{"compound": "CaY3S4", "space_group": "Pmmm", "method": "r²SCAN", "first-neighbor distance r(Y–S) [Å]": 2.72, "first-neighbor distance r(Ca–S) [Å]": 2.77}
{"compound": "NbBi2", "space_group": "C2/m", "method": "r²SCAN+rVV10", "first-neighbor distance r(Nb–Bi) [Å]": 2.93}
{"compound": "Ir2PdZn8", "space_group": "Immm", "method": "r²SCAN", "first-neighbor distance r(Zn–Zn) [Å]": 2.53, "first-neighbor distance r(Ir–Zn) [Å]": 2.58, "first-neighbor distance r(Pd–Zn) [Å]": 2.61}
{"compound": "Ba2MgTaO6", "space_group": "Fm-3m", "method": "r²SCAN", "first-neighbor distance r(Ta–O) [Å]": 1.99, "first-neighbor distance r(Mg–O) [Å]": 2.11, "first-neighbor distance r(Ba–O) [Å]": 2.90}